Simulation summary

Cu2Hg3P10 [R3m] by DFT (r2SCAN) (remark: not an altermagnet) => spin polarisation of the current along its most favourable direction 0.00 %, maximum altermagnetic splitting ΔE_max 0.00 eV, mean altermagnetic spin-splitting energy ⟨ΔE⟩ 0.000 eV
Ag₂CdSiSe₃S(112̄) surface [Cm] by DFT (r2SCAN) => specific surface energy 0.36 J/m2